| Formula | Space group | Case | Theory | Remark | Average electron effective mass [mₑ] |
|---|---|---|---|---|---|
| HgCsNO3Cl2 | P63/mmc, no. 194 | under biaxial strain of -0.5% in the (10-10) plane | DFT-r2SCAN | - | 1.06 |
| BiSrCsBr6 | P-31c, no. 163 | - | DFT-HSE06 | - | 2.43 |
| NbHf2ScO8 | I-4m2, no. 119 | lattice fixed to that of AlHf2NbO8 | mBJ | - | 1.41 |
| TiPbTeO6 | P-6c2, no. 188 | - | mBEEF | - | 0.75 |
| BiCuO2 | P21/m, no. 11 | - | rev-vdW-DF2 | - | 0.43 |
| ZrIn2Br6 | R-3, no. 148 | - | DFT (LDA) | doubtful: the result may have an error that comes from the set-up or the analysis | 1.64 |
| In2KCsF6 | R3, no. 146 | +2.4% equibiaxial strain in (10-10), other strain components zero | DFT-PBEsol | doubtful | 0.69 |
| As2S2Se | R3m | +1% biaxial strain in the (0001) plane | PBEsol+D3 | - | 0.18 |